According to scalar-relativistic MP2, a free pair of neutral cobalt and rubidium atoms (lowest state found, E(AB) − E(A) − E(B)) (remark: not checked against measurements) has an interaction energy (0.35 Å apart) of 4475.2 eV, an interaction energy (0.4 Å apart) of 3082.1 eV, an interaction energy (0.45 Å apart) of 2210.7 eV, an interaction energy (0.5 Å apart) of 1618.0 eV, an interaction energy (0.6 Å apart) of 905.7 eV and an interaction energy (0.7 Å apart) of 529.1 eV. According to optB88-vdW//rev-vdW-DF2, the elementary step CH2CHC* → CH2* + CHC* on the Co/Si termination of CoSi(100) in the presence of 15.4 preadsorbed Si atoms/nm² (cell cross-section 1.17 nm^2) (remark: the same calculation in rev-vdW-DF2 missed its lab check on clean surfaces' barriers; the barrier may be too high, as the path starts above the reactants' lowest state) has an activation barrier from the adsorbed reactant of 2.60 eV and an energy of the transition state less that on the clean surface, both relative to the gas of 0.67 eV. At the ωB97M-V//r2SCAN+rVV10 level, aniline adsorbed on hydroxylated monoclinic HfO2(001), with 7.6 bridging OH per nm² (intact molecule, surface coverage 0.95 nm^-2) (remark: not checked against measurements) shows an adsorption energy (negative if bound) of -1.35 eV. According to r2SCAN meta-GGA, a defect pair of H at an interstitial site and a S vacancy in cubic ZnS (ground-state configuration in each charge state) (remark: the pair may not be bound; not checked against measurements) has a relaxation volume (charge +3, Fermi level at the valence band top) of 36.9 Å³, a relaxation volume (charge +3, Fermi level at the conduction band bottom) of 65.0 Å³, a slope of the formation energy with tensile biaxial strain in the (001) plane (charge +3, Fermi level at the valence band top, minimum over orientations) of -154 meV/%, a slope of the formation energy with tensile biaxial strain in the (001) plane (charge +3, Fermi level at the valence band top, maximum over orientations) of -130 meV/%, a slope of the formation energy with tensile strain under uniaxial stress along [110] (charge +3, Fermi level at the valence band top, minimum over orientations) of -83 meV/% and a slope of the formation energy with tensile strain under uniaxial stress along [110] (charge +3, Fermi level at the valence band top, maximum over orientations) of -60 meV/%. At the HSE06 on r2SCAN geometries level, an O atom (neighbours Ga at 1.85 Å (which has 4 O), Ga at 1.88 Å (5 O), In at 2.27 Å (4 O); 2.61 Å from the defect) at an O vacancy (charge +1; the missing O was bonded to 2 In, 1 Ga and 1 Zn; nearest metals In at 2.0 Å, Zn at 2.2 Å, Ga at 2.3 Å, In at 2.8 Å and Zn at 3.2 Å) in amorphous InGaZnO4 (remark: a learned potential made the glass; it may ionize in a larger cell; this form is never the stable one in HSE06) shows a net s spin on the atom (in its PAW sphere) of 0.010 electrons and a net p spin on the atom (in its PAW sphere) of 0.031 electrons. According to r2SCAN+rVV10, single Co atom on free-standing ML 1H-WS2 with an in-plane S divacancy, both vacancies in the top face at adjacent sites (transition state for permeation through the layer) has a height above the sheet's mid-plane of 0.40 Å, a Bader charge of Co of 0.09 e, a Hirshfeld moment of Co of 1.17 μB, a net spin moment of 1 μB, a shortest Co-S distance of 2.18 Å and a shortest Co-W distance of 2.23 Å. According to r2SCAN+rVV10, polar orthorhombic (Pca21) HfO2 with Y on 6.25% of the cation sites and Nb on 6.25% of the cation sites (stress-free, one quasi-random Hf28Y2Nb2O64 cell, uniform polarization reversal through the tetragonal structure) (remark: this method missed its lab check; real films switch at far lower fields) has an intrinsic coercive field from the path's steepest slope (forward) of 17.3 MV/cm and an intrinsic coercive field from the path's steepest slope (backward) of 16.6 MV/cm. At the rev-vdW-DF2 level, the dissociation of adsorbed CH2CHC(O)CCHC into adsorbed CHCHC(O)CCHC and H on Mo(110) shows a C-H distance in the transition state (breaking bond) of 1.48 Å, a magnitude of the transition state's imaginary frequency (rigid slab) of 1001 cm-1, a net Bader charge on the adsorbate in the transition state of -2.95 e and a zero-point correction to the forward barrier of -0.16 eV. According to HISS, N on O's site in amorphous In-Ga-Zn oxide (In:Ga:Zn = 2:3:1) (Fermi level at the conduction band minimum, against ½N2 and ½O2) (remark: a learned potential made the glass; not checked against measurements, and a related check on crystals missed) has a standard deviation over sites of the formation energy (charge +1) of 0.52 eV and a standard deviation over sites of the formation energy (charge -1) of 0.21 eV. At the DFT (PBEsol) level, (Ca, Si)-codoped w-AlN with Ca on 8.33% and Si on 8.33% of cation sites (0 GPa, Al40Ca4Si4N48 quasirandom supercell, single configuration, one polar domain) (remark: the same calculation in r2SCAN+rVV10 missed its lab check) shows a piezoelectric constant d33 of 7.3 pm/V, a piezoelectric constant d31 of -3.0 pm/V, a piezoelectric constant d15 of -4.1 pm/V and a piezoelectric constant d33,f of a clamped film (along c) of 5.18 pm/V. At the r2SCAN-D4//ωB97X-D3(BJ) level, electron-impact dissociative attachment of ZrCl2Br2 gas forming ZrCl2Br and Br⁻ (remark: not checked against measurements) shows a thermochemical threshold energy at 0 K of 0.96 eV. At the one-shot HSE06 on r2SCAN+rVV10 orbitals and geometries level, a free-standing fluorite (Fm-3m) CeO2(111) slab with 5 cation layers (surface loading of 1 H2O for every 51 Å² of each face) (remark: not checked against measurements; sensitive to the arrangement of H) shows a change in ionisation energy from the bare film (from the bulk band edge, mean of both faces) of 0.06 eV. According to rev-vdW-DF2//r2SCAN+rVV10, the etch step (*Si)(*SiF)2SiF + H(g) → (*SiF)2SiHF + *Si• (H• breaking the Si-Si back bond) on Si(110), with one F on each top Si atom (1.25 nm² cell) (remark: not checked against measurements) has a reaction energy (from the separated reactants to the product) of -1.05 eV. According to r2SCAN on r2SCAN+rVV10 geometries, the reaction Si-O + HF → Si-F + H-O of one molecule with one Si-O bond in a-Si2N2O (for one representative 1.64 Å Si–O bond, attacked Si coordinated by 1 O and 3 N, leaving O by 2 Si, Si–O–Si angle 122°) (remark: barely checked against measurements; a learned potential made the glass; other bonds change too; probably about 0.2 eV too low, to judge by coupled cluster on molecules; the highest of 2 saddles; the attacked bond doesn't fully break; a higher saddle may lie on the way) has a transition-state energy (relative to the free gas and the empty glass) of 1.73 eV and an activation barrier (from the molecule's lowest state beside the bond) of 1.60 eV. At the RPBE//r2SCAN+rVV10 level, the reaction C6H9* + H2O → hexyne + OH* at a full inhibitor layer of 3-hexyne (bound by hexyne → C6H9* + ½ H2; 3.4 per nm²) on bare W(110) (1.48 nm² cell) (remark: r2SCAN+rVV10 missed its lab check on layers' densities and losses) shows an activation barrier (from the adsorbed state) of 0.22 eV, a transition-state energy (relative to the separated reactants) of 0.75 eV, a reaction energy (from the separated reactants to the adsorbed products) of -0.20 eV, a reaction energy (from the separated reactants to the separated products) of 0.31 eV and a desorption energy of the gaseous product of 0.51 eV. According to ωB97M-V/SMD//B3LYP-D4, the aqueous cleavage of the W-O bond of WO2(OH)-OWO2OH (a cluster model of WO3) by HF with H3O⁺ (3 further explicit waters, etchant at 1 mol/L, its parts already together, a path on which the metal first binds the new group) (remark: this method missed its lab check; includes the metal's uptake of water; the metal may hold too few waters; forms with a further bridge, which can be much lower, were left out) has a Gibbs energy of the product complex relative to the separated reactants (25 °C) of -38.5 kJ/mol. At the rev-vdW-DF2 level, solid-phase Mn(SiCl3)(CO)5 (crystalline molecular solid, P21/c symmetry, primitive-cell Z = 8) shows a density of 2.002 g/cm³, a lattice constant along the unique axis of 12.613 Å and a lowest optical phonon wavenumber at Γ of 22 cm-1. At the HSE06 + Boltzmann transport with a constant mean free path level, SrNi5P3 (space group Cmcm) (r2SCAN structure, axes a < c < b) (remark: not checked against measurements) shows a transverse orbital magnetoresistance Δρ/ρ (averaged over three axes, with field times mean free path at 100 T nm) of 2.2 %, a transverse orbital magnetoresistance Δρ/ρ (averaged over three axes, with field times mean free path at 1000 T nm) of 60 %, a longitudinal orbital magnetoresistance Δρ/ρ (averaged over three axes, with field times mean free path at 100 T nm) of 0.98 % and a longitudinal orbital magnetoresistance Δρ/ρ (averaged over three axes, with field times mean free path at 1000 T nm) of 17 %. At the r2SCAN+rVV10 level, imidazole adsorbed on bare Cu2O(111) (coverage 0.81 per nm², intact) shows a deformation energy of the surface of 0.47 eV, a deformation energy of the adsorbate of 0.06 eV, an interaction energy of the deformed adsorbate and surface of -2.46 eV and a nonlocal dispersion term of the adsorption energy of -0.28 eV. At the HSE06+D3(BJ)//r2SCAN+rVV10 level, a 6-atom Al cluster on bare InP(110) (lowest form found, unreacted with the surface) (remark: the same calculation in r2SCAN+rVV10 missed its lab check; may include a change of the surface itself; rests on an intact structure that is metastable against reacting with the surface; the flat form isn't level) shows a binding energy per atom against isolated adatoms (positive if bound) of 0.63 eV, a binding energy per atom against free atoms (positive if bound) of 3.16 eV and an energy to split into adsorbed clusters of 4 and 2 atoms of 1.31 eV. At the r2SCAN meta-GGA level, P substituting for Si at the Σ11 (113)[1-10] symmetric tilt grain boundary in fluorite CoSi2 (most stable site, one solute atom per 0.94 nm²) shows a shortest P-Co distance from the solute of 2.16 Å, a shortest P-Si distance from the solute of 2.18 Å, a Bader charge of the P solute of -0.92 e and a Voronoi volume of the P solute of 13.1 Å³. At the LAK level, BaIrP (space group P2_13) (r2SCAN-optimized geometry) shows a product ρλ of resistivity and mean free path (constant mean free path) of 38.2 ×10⁻¹⁶ Ω m². According to RPBE ΔSCF on r2SCAN+rVV10 geometries, a C atom (in C2H6Ga; bonded to 3 H and Ga; one of 2 alike) of reacted GaMe3 (split into C2H6Ga (on Ni) and CH3 (on Al and Ni)) on bare NiAl(110) (coverage 1.08 per nm²) (remark: not checked against measurements; other products may be lower) has a core-level C 1s binding-energy shift (relative to C bonded to 3 H and Ga in gaseous GaMe3, after adding the adsorbate-free surface's work function) of -1.59 eV. According to DFT-LDA, rutile TiO2 with 1 Ca for Ti and 2 Ta for Ti in 8 formula units (lowest arrangement found, stress-free, space group Cm, the ideal rutile cell's axes a ≤ b) (remark: not checked against measurements) has a lattice constant a of 4.664 Å, a lattice constant b of 4.664 Å, a lattice constant c of 3.021 Å, a volume per formula unit of 32.85 Å³ and a largest deviation of a cell angle from 90° of 1.3 degrees.